DFT results

DFT (LDA) run on bilayer of H-MoSTe (S-Mo-Te from the bottom) sliding from AbA BcB to AbA CaC stacking, sites labeled bottom to top, uppercase for anions and lowercase for cations (remark: not checked against measurements; rough, as the gap is nearly or fully closed; the LDA lacks long-range dispersion) finished: interlayer binding energy (in AbA BcB stacking) = 16.02 meV/Å²
HSE06 on r²SCAN geometries run on amorphous In-Ga-Zn-O (In:Ga:Zn = 3:2:1), O atom (bonded to 3 In and 1 Ga; 3.22 Å from the defect) at interstitial H (charge +1; as a hydroxyl; nearest metals In at 2.6 Å, In at 2.7 Å, In at 2.7 Å, Ga at 2.8 Å and In at 3.0 Å) (remark: such values missed their lab check; a learned potential made the glass) finished: ¹⁷O quadrupole coupling constant (C_Q) = -2.53 MHz
rev-vdW-DF2//r²SCAN+rVV10 run on Ge(111) surface with each top-layer Ge bonded to one Cl, after 2.4 O/nm² are adsorbed, reaction H2O(g) → O(surface) + H2(g), 1.25 nm² supercell (remark: r2SCAN+rVV10 missed its lab check on metals; a rebuilt layer, which a real surface needn't reach) finished: mean reaction energy between zero coverage and this coverage = 0.59 eV
r²SCAN+rVV10//rev-vdW-DF2 run on reaction HCOOH* → HCO* + OH* on Ru(10-15) precovered with 1.2 dmpd per nm², 1.69 nm² cell, dmpd: 2,4-dimethylpentadienyl (remark: the same calculation in rev-vdW-DF2 missed its lab check on clean surfaces' barriers) finished: energy barrier for the surface reaction from the adsorbed initial state = 0.49 eV, E_a,rev (from separately adsorbed products) = 1.70 eV
LAK on r²SCAN geometries run on InAlP2 in the P-4m2 structure with 6.25% substitution of Al by Zn (6.8×10²⁰ cm⁻³), ordered alloy, periodic dopants in charge state q = 0, undoped lattice parameters from r2SCAN, w/o SOC (remark: not checked against measurements) finished: distance of the Fermi level below the top of the valence band when as many holes are added to the undoped host's rigid bands = 0.201 eV, Fermi-level density of states N(E_F) for the same number of holes in rigid host bands = 7e+21 per eV per cm³
DFT (r2SCAN) run on Mo (No. 229), interstitial carbon atom paired with a substitutional sulfur atom on the molybdenum site, 108-site cell, 2.79 Å separation, no common host neighbours, C with 5 Mo neighbours (remark: not checked against measurements; the interaction reaches far, so further shells and periodic images may matter; may not be converged with the k-mesh) finished: binding energy (positive for attraction) = 0.108 eV
DFT (r2SCAN) run on amorphous In-Ga-Zn-O (In:Ga:Zn = 1:4:1), O atom (bonded to 1 In and 2 Ga; 2.71 Å from the defect) at an O vacancy holding one H (charge -1; as H on metal; the missing O was bonded to 3 Ga; nearest metals Ga at 1.6 Å, Ga at 1.7 Å, Ga at 2.1 Å, Ga at 3.4 Å and Ga at 3.5 Å) (remark: not checked against measurements; a learned potential made the glass; metals trap two of the electrons, and in HSE06 such forms are almost never as stable as charge +1; without the cell's charged background, about 0.2 eV higher per unit of positive charge; with the core hole its sign may differ) finished: initial-state O 1s core-level shift (CLS) from the mean O binding energy in the defect-free film = 0.27 eV, initial-state ΔBE(O 1s) vs. the same atom without the defect = 0.03 eV
r²SCAN+rVV10 run on a 6-atom Sb cluster on Pt(111), lowest heaped or upright form (remark: the program warned about an electronic state) finished: shortest intracluster Sb–Sb distance = 2.55 angstrom, shortest bond length to surface Pt = 2.54 angstrom, net Bader charge of the cluster = 2.63 e, Hirshfeld net spin population N↑ − N↓ of the cluster = 0.3 μB, cluster adhesion energy referenced to the unrelaxed gas-phase cluster in its supported shape (positive means bound) = 15.86 eV
hybrid DFT (HSE06) run on α-Al2O3, Al-site Cr, charge +1, spin 1, about C1 symmetry, nucleus: Al with 6 O at 1.83 to 2.02 Å, 2.83 Å from the atom with the most spin (remark: the isotropic part lacks core polarization) finished: principal ²⁷Al hyperfine coupling of smallest magnitude = 2.27 MHz, ²⁷Al principal hyperfine constant A_ii (middle in magnitude) = 2.30 MHz, principal ²⁷Al hyperfine coupling of largest magnitude = 5.06 MHz
r²SCAN + T-matrix and Boltzmann transport run on AlSb (F-43m), Ta on Al's site, neutral, 2 unpaired electrons, 1e20 defects/cm³, 300 K, relaxation-time approximation (remark: this method missed its lab check; leaves out scattering by the defect's spin or reorientation) finished: frequency at which the cumulative κ_L reaches 50% of its total = 1.8 THz, phonon mean free path ℓ at which the normalised accumulated κ is 50% = 150 nm
HSE06-D3(BJ)//r²SCAN+rVV10 run on α-cristobalite SiO2(101) surface with 4.9 single silanol groups/nm², reaction O-GaMe2* + glycol → O-GaMe(OCH2CH2OH)* + CH4 (co-reactant's ligand exchange; following O-H* + GaMe3 → O-GaMe2* + CH4; the grafted Ga is bonded to one O and one OH of the surface), cell area 1.63 nm² (remark: not checked against measurements) finished: energy of the separated products relative to the separated reactants = -0.78 eV, overall reaction energy at the most favourable site found (isolated reactants → isolated products) = -1.47 eV, relative energy of the adsorbed product state before desorption (separated reactants = 0) = -1.00 eV, desorption energy of the gaseous byproduct = 0.22 eV
DFT (r2SCAN) run on a-In-Ga-O (cation ratio In:Ga = 1:1), In atom (bonded to 5 O; 3.70 Å from the defect) at an O vacancy holding one H (charge +1; as H on metal; the missing O was bonded to 1 In and 2 Ga; nearest metals Ga at 1.9 Å, In at 2.2 Å, Ga at 2.4 Å, Ga at 2.9 Å and Ga at 3.5 Å) (remark: not checked against measurements; a learned potential made the glass; without the cell's charged background, about 0.2 eV higher per unit of positive charge; with the core hole its sign may differ) finished: initial-state In 1s core-level shift (CLS) from the mean In binding energy in the defect-free film = 0.58 eV, initial-state ΔBE(In 1s) vs. the same atom without the defect = 0.07 eV
r²SCAN+rVV10 run on regular Zr-O bond near the interface of orthorhombic Hf0.5Zr0.5O2(100) on amorphous SiO2, 0.6 Å into the orthorhombic Hf0.5Zr0.5O2 from interface 1, total charge 0, reaction: Zr-O + H2O → Zr-OH + H-O (remark: one path at one site in one model; a route with other bond changes is lower; not checked against measurements) finished: E_TS relative to neutral site + H2O(g) = -0.02 eV
r²SCAN+rVV10 run on free-standing (101) slab of tetragonal (P42/nmc) ZrO2 with 6 cation layers, 3.6 × 3.6 × 5.2 Å indexing cell, p(1×2), bare, 2 La_Zr with 1 V_O per 91 Å² cell, surface-cation-layer dopants (remark: not checked against measurements) finished: ⟨ECoN⟩ of La = 6.85, ⟨d_bond⟩ of La = 2.453 angstrom, average Bader charge on the lanthanum atoms = 2.17 e, shortest La–La distance = 7.19 angstrom, smallest separation between lanthanum and a vacant oxygen site = 4.08 angstrom, average bond vector change in regions remote from the dopants = 0.04 angstrom
ωB97X-D3(BJ) run on gaseous TiCl3(Me-amd)⁺, doublet, cation of: trichloro(N,N'-dimethylacetamidinato)titanium finished: smallest ∠(Cl–Ti–N) = 88 °, maximum bond angle θ(Cl-Ti-N) = 147 °, N–Ti–N angle = 59 °
DFT (r2SCAN) run on TiAl3 (No. 139), one I atom captured by the Al monovacancy, most stable Al vacancy site, I with 4 Ti and 8 Al neighbors finished: QTAIM atomic charge q(I) = -1.26 e, iodine atomic volume V from Bader partitioning = 27.2 Å³
r²SCAN + harmonic transition-state theory run on •As(Ga2As) dangling bond near the Al2O3/GaAs(001) interface with As termination, 1.6 Å into the GaAs from interface 2, the lower As-terminated (001) face of GaAs against Al2O3, total charge 0, reaction: As-H + H′2 → As-H′ + HH′ (remark: one path at one site in one model; an end point may not be fully relaxed; more than one step, with one saddle converged; only H's modes are counted; no tunnelling; not checked against measurements) finished: forward H/D kinetic isotope effect at 125 °C = 3.1, forward H/D kinetic isotope effect at 400 °C = 2.3
B3LYP-D4/C-PCM run on third transition state in the aqueous cleavage of the Si-N bond of Si(OSiH3)3-NHSiH3 (a cluster model of silicon oxynitride) by F⁻ with NH4⁺, 3 further explicit waters, etchant at 1 mol/L, its parts already together, associative path; at this point: Si-N breaks finished: Si–N distance to the leaving group = 2.518 angstrom, imaginary frequency (absolute value) = 149 cm-1
r²SCAN+rVV10 run on Si(100)-(2×1), with one H on each dimer atom, surface Si atom (bonded to H and 2 Si; 0.1 Å above the adsorbate-free surface's top heavy atom) beside intact adsorbed NH2, coverage 0.85 per nm² (remark: at best metastable, as a reacted form is lower; a bond of the surface opens) finished: length of the Si–H bond = 1.50 angstrom, length of the Si–Si bond = 2.32 angstrom
LAK on r²SCAN geometries run on amorphous In-Ga-Zn-O (In:Ga:Zn = 1:1:4), Ga atom (bonded to 4 O; 3.70 Å from the defect) at an O vacancy (charge 0; the missing O was bonded to 3 Zn; nearest metals Zn at 1.6 Å, Zn at 1.7 Å, Zn at 2.1 Å, Zn at 3.0 Å and Zn at 3.0 Å) (remark: such values missed their lab check; a learned potential made the glass) finished: quadrupole interaction constant C_Q of the ⁷¹Ga nucleus = -14.3 MHz
PBEsol on rescaled r²SCAN geometries run on OsAl (Pm-3m), Br trapped at a vacancy of Al, Br next to 8 Os and 6 Al (remark: not checked against measurements; the small cell strains the interstitial, raising its energy; the lone vacancy reconstructs, with one Os atom moved from its own site to a site of Al) finished: E_b of interstitial Br to the vacancy (no ZPE, E_b > 0 for attraction) = 6.22 eV, Br–vacancy binding energy (relative to interstitial Br, positive for attraction, with r2SCAN ZPE correction) = 6.25 eV
ωB97M-V/SMD//B3LYP-D4 run on the intermediate in the aqueous cleavage of the Si-O bond of Si(OSiH3)3-OSiH3 (a cluster model of SiO2) by F⁻ with NH4⁺, 3 further explicit waters, etchant at 1 mol/L, its parts already together, associative path; at this point: adduct finished: Wiberg bond order between the central Si and the leaving O = 0.53, partial charge on the central Si from IAO population analysis = 1.88 e, intrinsic atomic orbital (IAO) charge of the departing oxygen = -1.01 e, Wiberg index of the Si–F bond just formed = 0.47
DFT (r2SCAN) run on amorphous In-Ga-Zn oxide (In:Ga:Zn = 1:3:6), O atom (bonded to 2 Ga and 1 Zn; 3.76 Å from the defect) at interstitial H (charge -1; as a hydroxyl; nearest metals Zn at 2.4 Å, In at 2.6 Å, Ga at 2.6 Å, Ga at 2.6 Å and Zn at 2.7 Å) (remark: not checked against measurements; a learned potential made the glass; metals trap two of the electrons, and in HSE06 such forms are almost never as stable as charge +1; without the cell's charged background, about 0.2 eV higher per unit of positive charge; with the core hole its sign may differ) finished: initial-state O 1s core-level shift (CLS) from the mean O binding energy in the defect-free film = 0.26 eV, initial-state ΔBE(O 1s) vs. the same atom without the defect = 0.06 eV
hybrid DFT (HSE06) run on c-BN, B-site Fe, spin state with total moment 0 μB for defect charge +1 and 1 μB for defect charge 0, metastable form of the defect at charge 0 (remark: a lower electronic state was found; such values missed their lab check) finished: Franck–Condon energy E_FC in final charge state +1, from the ground-state geometry of initial charge state 0 = 0.59 eV, HR factor, q = +1, starting at the q = 0 geometry = 7.4, ħω_eff, charge state q = +1, along the +1/0 configuration coordinate = 68 meV, Franck–Condon energy E_FC in final charge state 0, from the ground-state geometry of initial charge state +1 = 0.60 eV, HR factor, q = 0, starting at the q = +1 geometry = 7.3, ħω_eff, charge state q = 0, along the +1/0 configuration coordinate = 70 meV
rev-vdW-DF2 run on solid Sn(C7H5O2)2(Me)2 (C7H5O2 has SMILES O=c1cccccc1[O-]), molecular crystal, space group P21/c, Z = 4 in the primitive cell (remark: this method missed its lab check on differences between like compounds; melting and decomposition are ignored; this method overstates metal-organics' vapor pressures, on average over tenfold; this functional's sublimation energies depend on the pseudopotentials) finished: common logarithm of the equilibrium vapor pressure in Pa at 25 °C = -5.2, common logarithm of the equilibrium vapor pressure in Pa at 125 °C = 0.6, common logarithm of the equilibrium vapor pressure in Pa at 175 °C = 2.4, common logarithm of the equilibrium vapor pressure in Pa at 225 °C = 3.9, T_sub at a vapor pressure of 1 Torr = 439 K
PBEsol on r²SCAN+rVV10 geometries run on free-standing (100) slab of tetragonal (P42/nmc) ZrO2 with 8 cation layers, Miller indices referred to a 3.6 × 3.6 × 5.2 Å cell, 1 NH3 adsorbed per 37 Å² surface cell on each side (remark: not checked against measurements; it may have no barrier to the lower form; rough, as the bare film leaves this phase; only metastable) finished: adsorption energy per NH3 relative to the bare film (negative if favorable) = -0.601 eV
r²SCAN+rVV10 run on SiH2Cl2 adsorbed on a fluorinated hexagonal La2O3(0001) surface carrying 15.0 F atoms per nm², molecular adsorbate, areal density 0.83 nm⁻² (remark: one of several forms of this termination; the surface is metastable, as it has a lower form) finished: slab deformation energy = 0.03 eV, molecular deformation energy on adsorption = 0.02 eV, interaction energy of adsorbate and substrate frozen in their adsorbed geometries = -0.65 eV, non-local dispersion part of the adsorption energy = -0.30 eV, ΔZPE of adsorption = 0.03 eV, highest harmonic wavenumber of the adsorbate = 2316 cm-1
HSE06 (partly with r²SCAN force constants) + T-matrix and Boltzmann transport run on monoclinic HfO2 (No. 14), Hf-site As, direction-averaged, q = +1, n_def = 1e20 cm⁻³, carrier-phonon scattering not included (remark: the same calculation in r2SCAN missed its lab check on dopants that give free carriers; the defect's scattering is probably a little low; the host's anharmonic force constants fit less well than usual) finished: κ_L (300 K, defect IFC perturbation only) = 11.0 W/mK
hybrid DFT (HSE06) run on carbon at an interstitial site near the interface of nitrided SiO2 with the polar basal faces of 4H-SiC, 0.6 Å into the amorphous SiO2 from interface 2, the C face, (000-1), of 4H-SiC against nitrided SiO2, bonded to 1 C + 3 Si at charge +2, bonded to 1 C + 2 Si at charge -4, Fermi level at the VBM of 4H-SiC, against graphite (remark: one site in one model; its depth differs with its charge; not checked against measurements) finished: defect formation energy in charge state +2 = 1.61 eV, defect formation energy in charge state +1 = 2.09 eV
PBEsol on r²SCAN geometries run on Ni3Si (No. 221), Ni-site Al (remark: not checked against measurements) finished: dissolution energy of Al with elemental bulk Al and Ni as reference states = -0.38 eV
DD-PBE0 on HSE06 geometries run on zinc-blende Si0.5Ge0.5 (No. 216), Si-site Ir, an ordered alloy, charge 0, spin 1/2, about C3v symmetry, nucleus: Si with 4 Ge at 2.39 to 2.40 Å, 4.03 Å from the atom with the most spin, mean of 3 alike (remark: the isotropic part lacks core polarization) finished: isotropic hyperfine interaction with the ²⁹Si nucleus = -44.1 MHz, A_dip(²⁹Si) (A∥ = A_iso + 2A_dip) = -5.14 MHz
rev-vdW-DF2 on r²SCAN+rVV10 geometries run on a-C:H with 36 at.% H (modeled as C96H54), reaction C=C + NH3 → C(NH2)-CH of one molecule with one C=C bond, at one 1.34 Å bond picked as typical, with the attacked C bonded to 1 H and 2 C, and the double bond's other C to 3 C at angles of 117° and 126° to the bond (remark: barely checked against measurements; the glass is a bond-switching model; probably about 0.2 eV too low, to judge by coupled cluster on molecules) finished: energy of the activated complex relative to the free gas and the bare glass = 3.20 eV, transition-state energy above the molecule's lowest state beside the bond = 2.44 eV